First-principles data

- Ag3Sb (#187): LAK density of states within about 0.2 eV of the Fermi level 0.310 states/eV per atom
- CrNbS4 (P-6m2), +0.5% biaxial strain in the (0001) plane: rVV10 (remark: doubtful) volume 18.5 Å³ per atom